Computed values

sinoite (Si$_{2}$N$_{2}$O), F substitutional on O, charge state +1, Cs symmetry by HSE06 at r2SCAN's lattice => mean F–Si distance (defect F to 2 Si neighbours) 1.787 angstrom
gas-phase dissociation AlEtCl2 → AlCl2 + C2H5 by PBE0-D3(BJ)//ωB97X-D3(BJ) (remark: not checked against measurements) => bond dissociation energy D_0 3.17 eV
hydroxylated α-cristobalite SiO$_{2}$(101) with 4.9 single silanols per nm², reaction O-Sn(NMe2)3* → O-Sn(NMe2)(NMeCH2)* + HNMe2 (hydrogen transfer between ligands; following O-H* + Sn(NMe2)4 → O-Sn(NMe2)3* + HNMe2; the grafted Sn is bonded to one O of the surface), surface supercell of 1.63 nm² by r2SCAN+rVV10 => Bader atomic charge Q(Sn) of the reacting atom in the transition-state structure 2.21 e, Bader atomic charge Q(C) of the reacting atom in the transition-state structure -0.11 e, Bader atomic charge Q(H) of the reacting atom in the transition-state structure 0.43 e, Bader atomic charge Q(N) of the reacting atom in the transition-state structure -1.19 e
gas-phase dissociative ionization e⁻ + Cu(acac)(CNMe) → Cu(acac) + CNMe⁺ + 2 e⁻, CNMe: methyl isocyanide, acac: acetylacetonato by B2GP-PLYP-D3(BJ)//ωB97X-D3(BJ) (remark: not checked against measurements) => E$_{th}$ (thermochemical, 0 K) 13.20 eV
cleavage of the Si–C bond by aqueous F⁻ in the Si(NH$_{2}$)$_{3}$-CH$_{2}$SiH$_{3}$ cluster model of SiCN, plus 3 explicit H2O, etchant conc. 1 M, proceeding associatively by ωB97M-V/C-PCM//B3LYP-D4 (remark: this method missed its lab check) => relative Gibbs energy of the pre-reactive complex (25 °C, separated reactants as zero) 35.8 kJ mol⁻¹, G$_{rel}$ of the 1st TS (forming Si–F bond, 25 °C, zero at separated reactants) 74.6 kJ mol⁻¹, Gibbs free energy change for forming the intermediate adduct from the separated reactants at 25 °C 60.6 kJ mol⁻¹, free energy of the second transition state (Si–C bond breaking and hydrogen transfer) relative to the isolated reactants at 25 °C 147.6 kJ mol⁻¹, G$_{rel}$ of the product complex (25 °C, reference: infinitely separated reactants) -37.4 kJ mol⁻¹
Mo(100) surface carrying 7.6 adsorbed sulfur atoms per nm², with no termination before adsorption, removal of one surface atom as Mo(g), cell area 0.79 nm² by r2SCAN+rVV10 (remark: not checked against measurements; an upper bound; r2SCAN+rVV10's magnetism here may be an artefact) => energy required for removal at the least strongly held site found, any ligands being taken from the surface 5.96 eV
t-phase ZrO$_{2}$ (space group P42/nmc) with 12.5 cation% Y and 6.25 cation% Mo, zero external stress, random alloy modelled by one Zr$_{26}$Y$_{4}$Mo$_{2}$O$_{64}$ SQS by r2SCAN+rVV10 (remark: not checked against measurements) => short lattice constant of the pseudocubic cell 5.113 angstrom, intermediate-length cell edge in the pseudocubic setting 5.131 angstrom, largest pseudocubic lattice parameter 5.213 angstrom
amorphous In-Ga-Zn oxide (In:Ga:Zn = 3:1:2), In atom (bonded to 5 O; 3.70 Å from the defect) at an O vacancy holding one H (charge +1; as H on metal; the missing O was bonded to 1 In, 1 Ga and 2 Zn; nearest metals Zn at 2.0 Å, Zn at 2.0 Å, In at 2.5 Å, Ga at 2.9 Å and Ga at 3.2 Å) by r2SCAN (remark: such values missed their lab check, which had only other elements; a learned potential made the glass) => ¹¹⁵In C_Q 225 MHz, η$_{Q}$ 0.58